{"formula": "InGaZnO4 (amorphous)", "case": "Ga atom (bonded to 5 O; to 6 O without the defect; 3.74 Å from the defect) at interstitial H (charge -1; as H on metal; nearest metals Zn at 1.7 Å, Zn at 1.8 Å, In at 2.2 Å, Zn at 2.5 Å and In at 3.2 Å)", "xc": "r²SCAN", "remark": "not checked against measurements; a learned potential made the glass; usually not the lowest form at this charge; without the cell's charged background, about 0.2 eV higher per unit of positive charge; with the core hole its sign may differ", "initial-state Ga 1s binding energy relative to the average for gallium in the defect-free film [eV]": -0.03, "initial-state chemical shift of the Ga 1s XPS binding energy from the same atom's defect-free value [eV]": -0.06}